First-principles data

With DD-PBE0 on HSE06 geometries, we obtain for an Ag_{Zr} center in monoclinic zirconium(IV) oxide (P2_1/c, No. 14) (charge 0, spin 1/2, about C1 symmetry, nucleus: Zr with 7 O at 2.05 to 2.29 Å, 2.12 Å from the atom with the most spin) (remark: a lower, rearranged state exists; the isotropic part is numerically unsure by about 3 MHz; the isotropic part lacks core polarization) a ⁹¹Zr Fermi contact term A_iso of 10.8 MHz.
With DFT (r2SCAN), we obtain for an In atom (bonded to 5 O; 3.62 Å from the defect) at an O vacancy (charge +2; the missing O was bonded to 1 Ga and 2 Zn; nearest metals Zn at 2.3 Å, Zn at 2.4 Å, Ga at 2.5 Å, Zn at 2.9 Å and Ga at 3.0 Å) in amorphous InGaZnO_x (In/Ga/Zn molar ratio 1/3/6) (remark: not checked against measurements; a learned potential made the glass; without the cell's charged background, about 0.2 eV higher per unit of positive charge; with the core hole its sign may differ) an initial-state In 1s core-level binding energy shift relative to the In average in the defect-free film of 0.26 eV and a defect-induced initial-state shift in the In 1s binding energy of the same atom of 0.04 eV.
With TASK on r²SCAN+rVV10 geometries, we obtain for 2H-WSe2:Re (P63/mmc, 12.5% W-site substitution, [Re] = 2.0×10²¹ cm⁻³) (bulk, supercell with neutral dopants, fixed undoped r2SCAN+rVV10 lattice, Wyckoff site symmetry mm2, spin-orbit coupling omitted) (remark: not checked against measurements; another form is close in energy, and other methods may prefer it; its carriers are neither clearly free nor bound; the conduction band edge is ill-defined) a dopant-induced shift of the lowest CBM sublevel of -0.817 eV, a spectral weight of the lowest sublevel of the split CBM of 24 %, a conduction band edge shift ΔE_c on doping (second-lowest split level) of -0.078 eV, an unfolded spectral weight of the second-lowest component of the split conduction band minimum of 9 %, a ΔE on doping (3rd-lowest sublevel of the split CB edge) of 0.170 eV and a spectral weight of the third-lowest level into which the conduction band edge splits of 53 %.
Calculations on a nearest-neighbor F_{O}–N_{O} pair in α-aluminum(III) oxide (charge -1, spin 1/2, about C1 symmetry, nucleus: Al with 5 O at 1.87 to 2.11 Å, with the most spin) with PBEsol on HSE06 geometries (remark: this charge is never the stable one) yield a quadrupole coupling constant C_Q(²⁷Al) of -3.61 MHz and a net unpaired spin inside the atomic Voronoi polyhedron of 0.319 electrons.
With HSE06//r²SCAN+rVV10, we obtain for the removal of one surface atom as CF4(g) on clean 4H-SiC(11-20) after uptake of 7.5 HF/nm² (in-plane supercell area: 1.07 nm2) (remark: not checked against measurements; an upper bound) an energy of removal at the most favourable site found, using surface ligands where any are needed of 13.26 eV.
With PBEsol ΔSCF on r²SCAN+rVV10 geometries, we obtain for a surface O atom (bonded to Si, and to Si of the adsorbate; 0.1 Å above the adsorbate-free surface's top heavy atom) beside the adsorbed product of the step O-SiHCl2* + NH3 → O-SiHCl(NH2)* + HCl (earlier: SiHCl3 binds at O-H and loses Cl as HCl) on α-cristobalite SiO2(101) with 4.9 single silanols per nm² (coverage 0.61 per nm²) (remark: its lab check passed, but had no case like this; the product may have lower forms) an O 1s core-level binding energy (CLBE, from the surface's pre-adsorption vacuum level, aligned to one measured peak) of 538.25 eV and an O 1s core-level shift with respect to the substrate line of 0.31 eV.
With DD-PBE0 on HSE06 geometries, we obtain for a Na_{Ga} center in zinc-blende gallium monoarsenide (charge -1, spin 1/2, about C3v symmetry, nucleus: As with 4 Ga at 2.45 to 2.46 Å, 3.59 Å from the atom with the most spin, mean of 3 alike) (remark: the isotropic part lacks core polarization) a ⁷⁵As isotropic hyperfine coupling constant a_iso of 23.8 MHz and a ⁷⁵As anisotropic HFCC (A∥ − A_iso)/2 of 18.7 MHz.
Calculations on the gas-phase dissociation CrO2Et2 → Cr(O)Et2 + O with PBE0-D3(BJ)//ωB97X-D3(BJ) (remark: not checked against measurements; the double hybrid and the other functionals disagree) yield a bond dissociation energy (BDE) at 0 K of 4.92 eV.
With r²SCAN+rVV10, we obtain for SiMe3Cl adsorbed on zinc-blende ZnS(110), with one H2S for each top Zn, a third of them split into SH and H (molecularly adsorbed at 0.82 per nm²) an adsorbate charge state from Bader charge analysis (net charge, electron gain negative) of 0.00 e and a vacuum level shift ΔE_vac due to adsorption of -0.51 eV.
Calculations on brittle cleavage along a (0001) sheet of Hf solutes occupying Ru lattice sites in elemental ruthenium (P6_3/mmc, No. 194) (Hf in the uncleaved crystal, Hf areal density 3.95 nm⁻², i.e. 1 per 4 primitive 2D cells, uncharged cell, interlayer spacing 2.13 Å at the cut) with DFT (r2SCAN) yield a Bader charge on Hf of 1.59 e, a minimum Hf-Ru distance of 2.704 Å and an expansion perpendicular to the sheet of 0.11 Å.
Calculations on an Al atom (bonded to 4 O at 1.68 to 1.84 Å; 1.7 Å from the defect's centre; 2.4 Å into the amorphous Al2O3 from the interface) at an O dangling bond (backed by two Al) (charge -1; 1.5 Å into the amorphous Al2O3 from the interface) in a stack of a-Al2O3/1L-WSe2 heterostructure with HSE06 on HSE06+D3(BJ) geometries (remark: one small model of the interface) yield an IAO atomic charge of aluminum in the electronic ground state of 1.34 e.
Calculations on a Cd_{Si} center in zircon-type ZrSiO4 with r²SCAN with HSE06 band edges (remark: the host's gap may be too narrow) yield a (1-/2-) defect level above the top of the valence band of 2.17 eV and a (1-/2-) defect level below the bottom of the conduction band of 4.28 eV.